Calculated properties

compound	symmetry	case	method	remark	result
TiCuAl	Amm2	neutral Cu-on-Ti antisite (next to 5 Al, 7 Cu and 4 Ti), 36-atom cell	r2SCAN+D3(BJ)-ATM	-	D(E) averaged from about 0.4 eV below to about 0.4 eV above E_F 0.536 states/eV per atom; DOS spin polarization near E_F -4.04 %; total spin moment per cell 12.59 Bohr magnetons; maximum site-projected spin moment 1.149 Bohr magnetons
orthorhombic GaIn5Y6	No. 65	-	DFT-PBEsol	-	lowest ω_opt(Γ) (< 0 if imaginary) 29.16 1/cm
monoclinic Se5Tl2(110) surface	No. 12	12.3 Å film	DFT-PBEsol	doubtful: this method may have relaxed the cell to another structure than the given one	calculated min. direct gap 0.626 eV
V4MnAl	P4/mmm	(110) surface, 8.4 Å film	HSEsol	-	calculated bandgap energy 0.00 eV
tetragonal Al4BaGa3	No. 123	neutral Ga vacancy (VGa) (5-fold site), 32-atom cell	DFT-r2SCAN	-	D(E) averaged from about 0.4 eV below to about 0.4 eV above E_F 0.263 states/eV per atom
orthorhombic Ba2CaGe6Ni3Sn3	No. 42	-	SevenNet-l3i5 (machine-learned potential)	-	transverse elastic wave velocity in the polycrystal 1.720 km/s; θ_D from the mean sound velocity 205.9 K
tetragonal Ir23Nb8Ta	No. 123	-	DFT (LDA)	-	D(E) averaged from about 0.4 eV below to about 0.4 eV above E_F 0.488 states/eV per atom
rhombohedral Co4CuTi3	No. 166	neutral Co vacancy (VCo) (next to 6 Co, 1 Cu and 7 Ti), 32-atom cell	mBEEF	-	D(E) averaged from about 0.4 eV below to about 0.4 eV above E_F 0.620 states/eV per atom
monoclinic In5Pt(100) surface	No. 11	8.3 Å film	DFT-HSE06	-	calculated bandgap energy 0.00 eV
hexagonal RhRu3	No. 187	Co-on-Rh substitution (CoRh) (site 2 of 2), 11.1% Co	HISS	doubtful	total spin moment per cell 2.103 Bohr magnetons
tetragonal CuIr3	No. 123	neutral Cu vacancy (VCu), 32-atom cell	DFT-PBEsol	-	D(E) averaged from about 0.4 eV below to about 0.4 eV above E_F 0.830 states/eV per atom
tetragonal AsFLaRh	No. 129	-	PET-MAD-S 1.6 (machine-learned potential)	-	bulk modulus 102 GPa
tetragonal CN5NbZr5	No. 123	-	r2SCAN+D3(BJ)	-	D(E) averaged from about 0.4 eV below to about 0.4 eV above E_F 0.274 states/eV per atom
orthorhombic Co3FePd3	No. 44	-	PET-OMat-S (machine-learned potential)	-	average volume per atom 13.1 Å³ per atom
hexagonal Ca3In3Pt2(10-10) surface	No. 189	19.1 Å film	r2SCAN+SOC	doubtful	D(E) averaged from about 0.2 eV below to about 0.2 eV above E_F 0.547 states/eV per atom
orthorhombic BiIn2S2Se2	No. 74	-	DFT (LDA)	-	D(E) averaged from about 0.4 eV below to about 0.4 eV above E_F 0.244 states/eV per atom
triclinic ordered Sn0.3125Ge0.3125Si0.375	No. 1	neutral Sn vacancy (VSn) (site 3 of 5), 32-atom cell, from the pure elements	r2SCAN+rVV10	doubtful: it includes the strain energy of another functional's geometry	defect formation enthalpy ΔH_f 1.79 eV
Ti2Si2MoC5	R3m	Ga substituting for Si (site 2 of 2), 1 in 8	DFT-r2SCAN	-	ΔE_sub 1.11 eV
orthorhombic In6La5Sr(100) surface	No. 71	8.3 Å film	DFT-PBEsol	-	surface energy 0.86 J m⁻²
orthorhombic K3NbSe2Te2	No. 42	neutral Nb vacancy (VNb), 32-atom cell	AM05	-	total spin moment per cell 0.999 Bohr magnetons; maximum site-projected spin moment 0.185 Bohr magnetons
Sr5Ga2	C2/c	(001) surface, 12.1 Å film	r2SCAN+SOC	-	D(E) averaged from about 0.2 eV below to about 0.2 eV above E_F 1.089 states/eV per atom
rhombohedral KO2Tl(11-20) surface	No. 166	8.6 Å film	DFT-PBEsol	-	surface energy 0.64 J m⁻²
AgIn2PSe2	I-4m2	-	DFT-HSE06	-	calculated largest E_g near the Fermi energy 0.852 eV; calculated energy of the lowest unoccupied state relative to the highest occupied state 0.852 eV
Fe2Zr3Si4	C2/m	(010) surface, 7.8 Å film	HISS	doubtful: it includes the strain energy of another functional's geometry	surface energy 1.04 J m⁻²